Computed values

| Compound | Symmetry | Method | Cell volume per atom [Å^3/atom] |
|---|---|---|---|
| PdAlF6 | C2/m | r2SCAN+rVV10 | 12 |
| Ba2CaH6 | P-3m1 | SevenNet-0 (machine-learned potential) | 17 |